{"compound": "fully OH-covered Si-face 4H-SiC(0001) surface (one OH on each surface Si)", "system": "band of the symmetric Mo-O stretch of O bonded to Mo (one mode per cell) at the reacting site after the step O-H* + MoO2Cl2 → O-MoO2Cl* + HCl, simulation cell of 1.0 nm²", "method": "GGA-PBEsol", "remark": "an idealized termination; the product may have lower forms", "mean length of the stretching bonds [Å]": 1.691}